First-principles data

PBEsol ΔSCF on r2SCAN+rVV10 geometries run on bare Cu(111) slab, surface Cu atom (bonded to 9 Cu, and to O of the adsorbate; 0.1 Å above the adsorbate-free surface's top heavy atom) beside intact adsorbed Co(CO)3(NO), areal coverage of 1.14 per square nanometer (remark: its lab check passed, but had no case like this) finished: Cu 2p3/2 core-level binding energy relative to E_F (calibrated against one experimental peak) = 932.55 eV, XPS chemical shift of Cu 2p3/2 from the substrate component = -0.26 eV